GGA-PBE gives cubic perovskite KNiF3 (-3% biaxial strain parallel to (001)) a theoretical density of 4.000 g/cc, a mean nearest-neighbour distance of 2.153 angstrom, a distance from potassium to the closest atom in its first coordination shell of 2.784 angstrom, a longest K bond length in the first coordination shell of 2.858 angstrom and a lattice strain perpendicular to the (001) planes of 2.080 %. As measured, unstrained KNiF3 (perovskite, Pm-3m) has a density of 3.99 g/cm³.
vdW-DF-cx predicts that CoPt3GeSi3 (No. 6) (-2% biaxial strain parallel to (010)) has an average volume per atom of 14 Å³/atom.